Computed values

## monoclinic Ta₃VB₄ [Cm]
DFT (r2SCAN) results
mean distance from Ta to its 7 nearest neighbours: 2.397 Å
mean distance from V to its 7 nearest neighbours: 2.376 Å

## monoclinic ordered Ta₀.₂₅Nb₁.₇₅N₃ [Pm]
DFT (r2SCAN) results
mean distance from Ta to its 7 nearest neighbours: 2.143 Å
mean distance from Nb to its 7 nearest neighbours: 2.180 Å